Calculated properties

With rev-vdW-DF2, we obtain for Mo(acac)3(ads) on Mo(110) at a precoverage of 24.0 B nm⁻² (1.75 nm² cell, acac: acetylacetonate) (remark: the search may have missed a lower arrangement of the layer) a shortest bond from adsorbate C to surface B of 1.64 Å, a longest C-C bond length within the adsorbate of 1.55 Å, a longest Mo-O bond length within the adsorbate of 2.12 Å and a longest C-O bond length within the adsorbate of 1.43 Å.